With rev-vdW-DF2, we obtain for Fe₂AsTe (P6₃/mmc, #194) (remark: doubtful: it includes the strain energy of another functional's geometry) a formation energy of 0.12 eV/atom.
Calculations on MnN (I4/mmm, #139) with PET-OMat-S (machine-learned potential) yield a formation energy of -0.28 eV/atom.